According to r²SCAN+rVV10, TlYTe4 in P4/nbm has a minimum directional electron effective mass of 0.26 mₑ, an electron effective mass in the heaviest direction of 1.03 mₑ, an energy separation to the next conduction band at the CBM of 0.40 eV, a closest approach in energy of the next band to the lowest conduction band in the vicinity of the CBM of 0.29 eV, an absolute CBM offset between spin channels of 0.00 eV and a lowest hole effective mass in any crystal direction of 0.25 mₑ.
According to a calculation of effective masses (r²SCAN on HSE06's structure, without spin-orbit coupling), HfO2 in Pbcn has a minimum directional electron effective mass of 0.76 mₑ, an electron effective mass in the heaviest direction of 1.43 mₑ, an electron density-of-states effective mass of 1.71 mₑ, an energy separation to the next conduction band at the CBM of 0.20 eV, a closest approach in energy of the next band to the lowest conduction band in the vicinity of the CBM of 0.00 eV and an absolute CBM offset between spin channels of 0.00 eV.
According to r²SCAN, Sr6YAl(BO3)6 in R-3 has a minimum directional electron effective mass of 0.53 mₑ, an electron effective mass in the heaviest direction of 0.54 mₑ, an electron density-of-states effective mass of 0.53 mₑ, an energy separation to the next conduction band at the CBM of 0.51 eV, a closest approach in energy of the next band to the lowest conduction band in the vicinity of the CBM of 0.43 eV and an absolute CBM offset between spin channels of 0.00 eV.
According to r²SCAN+rVV10, Cs2Cd3Te4 in Ibam has a minimum directional electron effective mass of 0.19 mₑ, an electron effective mass in the heaviest direction of 0.24 mₑ, an electron density-of-states effective mass of 0.21 mₑ, an energy separation to the next conduction band at the CBM of 0.36 eV, a closest approach in energy of the next band to the lowest conduction band in the vicinity of the CBM of 0.25 eV and an absolute CBM offset between spin channels of 0.00 eV.